PdTa2S6 in C2/m
functional: r²SCAN+rVV10
D_calc: 6.04 g/cm³
ΔE vs. competing phases: 11 meV/atom
cohesive energy: 5.37 eV per atom
D(EF): 0.09 per eV per atom

trigonal Hf2Ge2Te5Se in P3m1
functional: r²SCAN+rVV10
D_calc: 6.95 g/cm³
ΔE vs. competing phases: 8 meV/atom
cohesive energy: 4.36 eV per atom
D(EF): 0.16 per eV per atom